We ran DFT (PBEsol) on the Ta$_8$Au(110) surface (space group I4/mmm) (20.4 Å film) and found that its workfunction is 4.9 eV. When the Ni$_6$ZnGa$_8$(0001) surface (space group R-3) (9.7 Å film) is calculated with r2SCAN meta-GGA, the workfunction is 4.5 eV. When the Y$_3$RuNi$_2$(101) surface (space group P4/mmm) (12.7 Å film) is calculated with SOGGA, the workfunction is 3.3 eV. When the Hf$_4$GaAsN$_2$(11-20) surface (space group P-6m2) (8.2 Å film) is calculated with r2SCAN meta-GGA, the workfunction is 3.5 eV.